{"compound": "YO", "space_group": "#225", "method": "r2SCAN meta-GGA", "calculated band gap [eV]": 0.00}
{"compound": "Ag2CdSnTe3S", "space_group": "#8", "method": "G0W0 with spin-orbit coupling", "calculated band gap [eV]": 0.47}
{"compound": "Ba2W2N5", "space_group": "#12", "method": "HSE06+D3", "calculated band gap [eV]": 0.66}
{"compound": "Zn7CrHf8F48", "space_group": "#12", "method": "PBE0", "calculated band gap [eV]": 4.49}
{"compound": "ZnIn2GeN4", "space_group": "#121", "method": "DD-RSH-CAM with spin-orbit coupling", "calculated band gap [eV]": 1.63}
{"compound": "Zn3Mo2O9", "space_group": "#11", "method": "DD-RSH-CAM with spin-orbit coupling", "calculated band gap [eV]": 6.53}
{"compound": "BaNpO4(OH)·H2O", "space_group": "#2", "method": "DD-r2SCANH with spin-orbit coupling", "calculated band gap [eV]": 4.65}
{"compound": "KCu4AsS4", "space_group": "#4", "method": "HSE06 hybrid DFT", "calculated band gap [eV]": 2.25}